DFT results

Calculations on orthorhombic Sc2GaP in Cmcm with r2SCAN+rVV10 yield a MFP below which phonons contribute 50% of κ_lat at room temperature (r²SCAN, BTE) of 27.6 nm and a four-phonon contribution to the total scattering rate of heat-carrying phonons at room temperature (BTE, r2SCAN) of 9.2 %. Calculations on SrNi5As3 in Cmcm with r2SCAN yield a mass per unit volume of 7.50 g/cc, a ΔE vs. competing phases of -61 meV/atom, an E_coh of 4.29 eV per atom and a total density of states (TDOS) at E_F of 0.51 per eV per atom.